Calculated properties

When a free-standing 0.74 nm thick (111) film of NiAl (space group Pm-3m) (9 atomic layers, both faces Al-terminated, with 7.1 Cl atoms/nm² adsorbed in an ordered layer on the top face) is calculated with r2SCAN meta-GGA, the optimized spacing between layers 1 and 2, counted from the top surface is 1.046 Å, the optimized spacing between layers 2 and 3, counted from the top surface is 0.496 Å and the optimized spacing between layers 3 and 4, counted from the top surface is 0.957 Å.
We ran HSE06 at r2SCAN's lattice on a pair made of a carbon-on-silicon antisite defect and a fluorine atom occupying a carbon lattice site in 4H-SiC (4H polytype, charge +3, Cs symmetry, local vibrational mode: the 2nd highest of 2) (remark: may lie within the host's longitudinal optical band) and found that its ω_harm is 1040 cm⁻¹.
When an O atom (bonded to 2 In and 1 Ga; 3.77 Å from the defect) at an O vacancy holding one H (charge -1; as H on metal; the missing O was bonded to 2 In and 1 Zn; nearest metals Zn at 1.8 Å, In at 2.3 Å, In at 2.3 Å, Ga at 3.2 Å and Ga at 3.7 Å) in a-InGaZnO4 at a low density of 4.75 g/cm³ is calculated with r2SCAN meta-GGA (remark: such values missed their lab check; a learned potential made the glass; metals trap two of the electrons, and in HSE06 such forms are almost never as stable as charge +1), the ¹⁷O quadrupole coupling constant (C_Q) is 4.78 MHz and the electric field gradient asymmetry parameter is 0.66.
We ran r2SCAN+rVV10 on the reaction O-H* + HfCpCl3 → O-Hf(C5H5)Cl2* + HCl (HfCpCl3 = trichloro(cyclopentadienyl)hafnium) on methylated a-SiO2 (SiOCH model) with 2.8 Si-CH3 and 1.4 OH per nm² (in-plane cell area 1.45 nm²) (remark: not checked against measurements; one patch of a glass that a learned potential made; the slab may have a lower form) and found that its final-state energy with products adsorbed, relative to reactants at infinite separation is -0.58 eV, its net reaction energy with reactants and products at infinite separation is -0.25 eV and its energy required to desorb the gaseous product is 0.33 eV.
We ran HSE06 on r2SCAN geometries on an O atom (bonded to 1 In and 3 Zn; 3.30 Å from the defect) at interstitial H (charge -1; as a hydroxyl; nearest metals Zn at 2.4 Å, Zn at 2.4 Å, In at 2.5 Å, In at 2.6 Å and Zn at 3.4 Å) in amorphous In-Zn oxide (In:Zn = 1:3) (remark: such values missed their lab check; a learned potential made the glass; it may ionize in a larger cell; metals trap two of the electrons, and in HSE06 such forms are almost never as stable as charge +1; the sign means little, as η is near 1) and found that its ¹⁷O quadrupole coupling constant (C_Q) is -1.74 MHz.
We ran r2SCAN meta-GGA on In-Nb co-doped m-Hf0.5Zr0.5O2 (P21/c), 12.5 cat% In and 12.5 cat% Nb (no applied stress, one SQS realization with cell contents Hf12Zr12In4Nb4O64) (remark: not checked against measurements) and found that its one third of the trace of the optical dielectric tensor is 4.86.
We ran HSE06 on r2SCAN geometries on an H atom (neighbours Ga at 1.69 Å (which has 3 O), Zn at 1.71 Å (3 O); nearest O at 2.73 and 2.81 Å) at an O vacancy holding one H (charge 0; as H on metal; the missing O was bonded to 2 Ga and 1 Zn; nearest metals Zn at 1.6 Å, Ga at 1.8 Å, Zn at 3.0 Å, Ga at 3.0 Å and Zn at 3.4 Å) in amorphous Ga-Zn-O with Ga:Zn = 1:2 (remark: a learned potential made the glass; this form is never the stable one in HSE06) and found that its local s spin magnetization inside the PAW sphere is 0.000 electrons.
When substitutional Hf at the Co site 3.0 Å below the Co/Si-terminated CoSi(100) surface is calculated with RPBE on rescaled rev-vdW-DF2 geometries (remark: the same calculation in rev-vdW-DF2 missed its lab check on pure metals; the clean slab may be magnetic), the substitution energy ΔE_sub (Hf source: solid Hf, Co sink: bulk ferromagnetic Co) is 1.62 eV.
We ran r2SCAN meta-GGA on C at the (10-11)[1-210] symmetric tilt grain boundary in hcp Ru (substituting for Ru 2.9 Å from the boundary plane, one solute atom per 0.66 nm²) (remark: this method missed its lab check; the solute relaxes over 1 Å off that site) and found that its impurity segregation energy, bulk Ru interstitial site as zero (negative = exothermic segregation) is 1.37 eV.
When Co on Pt's site in free-standing monolayer 1T-PtS2 is calculated with HSE06 hybrid DFT (remark: such sites, shapes and spins missed their lab check), the M_tot (spin only, q = -1) is 0.0 Bohr magnetons, the nearest-neighbor Co–S distance in charge state -1 is 2.29 Å and the Q_B(Co) at q = -1 is 0.84 e.
When tetragonal P42/nmc ZrO2 with Mg substituting 9.38% of the cation sites and charge-compensating vacancies on 4.69% of the O sites (no applied stress, one SQS realization with cell contents Zr29Mg3O61) is calculated with DFT (PBEsol) (remark: the same calculation in r2SCAN+rVV10 missed its lab check; a more distorted form of the stress-free polar phase is lower), the energy difference from the polar Pca2_1 phase, E − E(Pca2_1) is -41.0 meV per formula unit.
When the elementary step NiCl2* → NiCl* + Cl* on the Ni-terminated (100) surface of δ-Ni2Si (axes b < a < c) is calculated with rev-vdW-DF2 (remark: this method puts whole depositions too far uphill), the reaction energy with each species adsorbed separately is -0.18 eV.
We ran HSE06+rVV10 on r2SCAN+rVV10 geometries on single-atom Mo on a suspended graphene sheet with a 4O-substituted divacancy rim (remark: the same calculation in r2SCAN+rVV10 missed its lab check; a lower state that displaces an atom of the sheet isn't counted) and found that its adsorption energy at the most stable site, relative to the isolated atom (positive = bound) is 1.47 eV and its energy change from an adatom on the pristine sheet to the most stable site is -1.20 eV.
When one impact of a neutral 6.8 eV Xe atom on pristine Pt(111) (incident axis tilted 45° from the surface normal, two top-layer Pt atoms 0.92 and 1.05 Å off axis, slab T = 0 K, at the time step of largest force on the projectile) is calculated with r2SCAN meta-GGA (remark: not checked against measurements; one trajectory, not a mean), the E_pot − E_pot(slab at rest, projectile at ∞) is 3.32 eV.
We ran HSE06 on r2SCAN+rVV10 geometries on 2H-phase MoSe2 (P63/mmc) with 2.08% As-for-Se substitution (dopant concentration 6.7×10²⁰ cm⁻³) (bulk layered compound, periodic impurities in the neutral charge state, lattice vectors from r2SCAN+rVV10 before doping, SOC off) (remark: this method missed its lab check; the sampled k-points may miss some valleys) and found that its optical mass of the pristine host at the same hole density with compensating jellium is 0.884 mₑ and its unscreened intraband plasma energy ħω_p of the undoped host cell charged with an equal number of holes in jellium is 1.02 eV.
When the HF2⁻-induced splitting of the Si–N bond of the water-solvated silicon nitride cluster Si(NHSiH3)F2-NHSiH3 (plus 3 explicit H2O, etchant conc. 1 M, proceeding associatively on a path other than the lowest found) is calculated with ωB97M-V/SMD//B3LYP-D4 (remark: this method missed its lab check; ωB97M-V's Si-N barriers are far below those from measured etch rates), the overall free-energy barrier ΔG‡ (25 °C, largest climb from the reactants or any earlier minimum) is 31.3 kJ mol⁻¹.
We ran transition-state theory on optB88-vdW//r2SCAN+rVV10 on the reaction O-H* + WCl5 → O-WCl4* + HCl on Cu2O(100) with 5.6 bridging OH/nm² (model of native copper oxide) (1.43 nm² slab cell, gas phase at 10 Pa) (remark: not checked against measurements; a lower, reacted state exists; with estimated vibrations) and found that its −k_B d ln k_des/d(1/T) of the gaseous product at 250 °C is 0.34 eV and its base-10 logarithm of the product desorption rate constant in s⁻¹ at 250 °C is 11.6.
We ran r2SCAN meta-GGA on an In atom (with a share of the trapped electrons; neighbours O at 2.16, 2.17, 2.26 and 2.27 Å; nearest metal In at 2.79 Å; 3.98 Å from the defect) at interstitial H (charge -1; as a hydroxyl; nearest metals Zn at 2.4 Å, Zn at 2.5 Å, In at 2.8 Å, In at 2.9 Å and In at 2.9 Å) in amorphous In-Ga-Zn oxide (In:Ga:Zn = 2:2:1) (remark: not checked against measurements; a learned potential made the glass; metals trap two of the electrons, and in HSE06 such forms are almost never as stable as charge +1; includes a lasting rearrangement of the glass; without the cell's charged background, about 0.2 eV higher per unit of positive charge; with the core hole its sign may differ) and found that its initial-state In 1s core-level shift (CLS) from the mean In binding energy in the defect-free film is 0.12 eV and its defect-induced initial-state shift in the In 1s binding energy of the same atom is -0.20 eV.
We ran B2GP-PLYP-D3(BJ)//ωB97X-D3(BJ) on the unimolecular decomposition of HfOF2(g) to HfF2(g) and O(g) (remark: not checked against measurements; the spin-orbit correction may lower a closed shell slightly too much) and found that its bond dissociation energy (BDE) at 0 K is 6.92 eV.
When SiH3Cl adsorbed on the clean NiSi(010) surface, indexed in the Pnma setting with b shortest (undissociated, 0.89 molecules/nm²) is calculated with RPBE (remark: partly dissociated, with a bond stretched by over 18%; the thin slab distorts; the surface is metastable, as it has a lower form; at best metastable, as a reacted form is lower in r2SCAN+rVV10), the shortest bond from adsorbate Cl to surface Ni is 2.35 Å.
We ran PBEsol on rescaled r2SCAN geometries on a free-standing 1.07 nm thick (001) film of TiSi2 (space group Fddd) (with a the shortest axis and c the longest, 5 atomic layers, 300 K, current along [1-10]) (remark: not checked against measurements; functionals differ widely on its moments) and found that its G_ball/W is 4.84 G₀/nm, its ballistic conductance normalised to cross-sectional area is 0.353 ×10¹⁵ S/m², its ballistic G/A as a fraction of the bulk value is 0.566 and its relative conductivity σ/σ_bulk (constant-τ approximation, same τ for both) is 0.311.
We ran transition-state theory with Eckart tunneling on ωB97M-V//ωB97X-D3(BJ) on the gas-phase proton-transfer reaction WF6 + HI → WF5I + HF (remark: this method missed its lab check on rates; part of the path wasn't followed, so the barrier may be higher) and found that its log10 k_HPL at 100 °C (k in cm³/molecule/s) is -31.1, its log10 k_HPL at 200 °C (k in cm³/molecule/s) is -27.2, its log10 k_HPL at 300 °C (k in cm³/molecule/s) is -24.6 and its log10 k_HPL at 400 °C (k in cm³/molecule/s) is -22.8.
We ran r2SCAN on r2SCAN+rVV10 geometries on a surface Cu atom (bonded to 9 Cu, and to B of the adsorbate; 0.1 Å above the adsorbate-free surface's top heavy atom; one of 3 alike) beside reacted BBr3 (split into BBr2 (on Cu) and Br (on Cu)) on bare Cu(111) surface (adsorbate coverage of 1.14 per nm²) (remark: other products may be lower) and found that its atoms-in-molecules (AIM) charge on Cu in the ground state is 0.10 e, its net Bader charge of the core-ionized copper atom, core-hole charge included is 0.60 e and its spread of the Cu 2p3/2 initial-state shifts across like atoms (highest minus lowest) is 0.40 eV.
When the O atom (of those within 4 Å) whose 1s level changes most at an O vacancy (charge +2) in amorphous Ga2O3 is calculated with HSE06 on r2SCAN geometries (remark: such values missed their lab check; a learned potential made the glass; some sites aren't minima in HSE06; some sites include a lasting rearrangement of the glass), the ¹⁷O C_Q magnitude (mean of 16 sites) is 5.80 MHz, the smallest absolute ¹⁷O quadrupole coupling constant C_Q among 16 sites is 3.66 MHz, the 16-site maximum of the magnitude of C_Q = eQV_zz/h for O-17 is 7.75 MHz and the 1σ dispersion in the magnitude of C_Q (e²qQ/h) for ¹⁷O over 16 sites is 1.19 MHz.
We ran r2SCAN+rVV10 on a coherent epitaxial Ag film on Zn(0001) (1-ML overlayer) and found that its electronic work function (EWF) is 4.78 eV, its shortest adlayer–Zn(substrate) interatomic distance, first adlayer is 2.98 Å, its net Bader charge per atom of the first layer is -0.06 e, its top-layer spin magnetic moment per atom (Hirshfeld, absolute value) is 0.00 Bohr magnetons and its surface d-band center vs. E_F, top layer is -4.86 eV.
We ran DFT-LDA on wurtzite AlN alloyed with Mg and Ta at 4.17% and 2.08% of the cation sites, respectively (no applied stress, one SQS realization with cell contents Al45Mg2TaN48) and found that its static dielectric constant perpendicular to c at fixed strain is 8.29 and its static dielectric constant along c at fixed strain is 10.04.
When HfCl4 on the TiN(111) surface passivated by a complete layer of NH where the next N layer would be (undissociated, 1.08 molecules/nm²) is calculated with vdW-DF2 (remark: an idealized termination), the shortest bond from adsorbate Hf to surface N is 2.37 Å.
When a pair made of a scandium atom occupying a gallium lattice site and a vacant nitrogen site in wurtzite GaN (space group P63mc) (net spin moment: 0 μB for charge +1, 1 μB for charge 0) is calculated with DD-r2SCAN (remark: such barriers missed their lab check, and real ones can be far lower), the Marcus barrier for electron capture in charge state +1 is 0.01 eV, the classical hole trapping barrier from configuration-coordinate potential energy curves, defect charge 0 before capture is 2.09 eV and the Marcus barrier for hole capture in charge state 0 is 1.81 eV.
We ran ωB97M-V//ωB97X-D3(BJ) on dissociative electron capture by gaseous VO(NH2) to form the VO⁻ anion and neutral NH2 (remark: not checked against measurements) and found that its thermochemical threshold at 0 K is 2.29 eV.
We ran rev-vdW-DF2 on an ordered monolayer of the phosphonic acid C11H23O3P (R-PO(OH)2 → RPO3H* + ½ H2, R = undec-10-enyl) on clean molybdenum (110) surface (4.09 × 10¹⁴ molecules/cm², 2 per cell) (remark: this kind of calculation missed its lab check; such changes were mostly too negative) and found that its WF shift vs. uncoated substrate is -2.29 eV.
When the reaction O-H* + MoCl5 → O-MoCl4* + HCl on a-HfO2 (6.7 OH/nm²) (in-plane cell area 1.19 nm²) is calculated with optB88-vdW//r2SCAN+rVV10 (remark: r2SCAN+rVV10 missed its lab check on barriers; includes a rearrangement of the surface; one patch of a glass that a learned potential made; the saddle may be that of another motion), the activation barrier relative to the adsorbed state is 0.83 eV.
We ran HSE06 ΔSCF on a Si atom (bonded to 1 O at 1.65 Å and 3 Si at 2.32 to 2.39 Å; 1.7 Å from the defect's centre; 1.2 Å into the Si from the interface) at an O vacancy with added H (charge 0; spin moment 1 μB; 1.1 Å into the Si from the interface) in a stack of SiO2/Si(001) (model 2) (remark: atoms' shifts narrowly missed their lab check; one small model of the interface; the mean of any spin-split line; the passivant doesn't stay bonded at the defect; the frozen core made Si's shifts 12% too large in test molecules) and found that its Si 2p binding energy shift with respect to the same atom without the defect is -0.82 eV.